First-principles data

amorphous Ga-Zn oxide (Ga:Zn = 5:1), Ga atom (with a share of the trapped electrons; neighbours O at 1.90, 1.90 and 2.05 Å; nearest metal Ga at 2.55 Å; 1.69 Å from the defect) at an O vacancy (charge 0; the missing O was bonded to 3 Ga; nearest metals Ga at 1.5 Å, Ga at 1.7 Å, Ga at 2.9 Å, Ga at 3.0 Å and Zn at 3.5 Å) / HSE06 ΔSCF on r2SCAN geometries (remark: not checked against measurements; a learned potential made the glass) / Ga 2p core-level binding energy shift relative to the Ga average in the defect-free film -0.56 eV